Computed values

PBE predicts that the (11-20) surface of In2AlP2As (P3m1) (6.2 Å film) has a theoretical smallest valence-to-conduction band gap at the same k-point of 0.850 eV.
PBEsol gives CeNiAs (P6_3/mmc) a bulk modulus B of 116 GPa.
optB88-vdW gives Zr2SnPtS8 (C2/m) a m_e* of 0.60 m0.
PBEsol predicts that WMoN2 (P3m1) has a second-order elastic constant C33 of 676.9 GPa and a second-order elastic constant C44 of 50.42 GPa.